compound; system; method; remark; result
the reaction Si2H6* → 2 SiH3* on Si-terminated Mo3Si(110) precovered with 3.0 CO per nm²; 1.35 nm² cell; harmonic transition-state theory on rev-vdW-DF2; "this method missed its lab check on clean surfaces' barriers; an adsorbate has partly split"; "log10 of the rate constant of the forward reaction in s⁻¹ at 200 °C 11.2; log10 of the rate constant of the forward reaction in s⁻¹ at 300 °C 11.4; log10 of the rate constant of the forward reaction in s⁻¹ at 400 °C 11.6"
Al–F bond cleavage in Al(N(CH₃)₂)F* to give Al(N(CH₃)₂)* and F* on Al-terminated NiAl(100); -; harmonic transition-state theory on rev-vdW-DF2; this method missed its lab check on barriers; "log10 of the rate constant of the forward reaction in s⁻¹ at 200 °C 6.5; log10 of the rate constant of the forward reaction in s⁻¹ at 300 °C 7.5; log10 of the rate constant of the forward reaction in s⁻¹ at 400 °C 8.2; log10(k_rev/s⁻¹) at 300 °C, per site at unit coverages 7.6"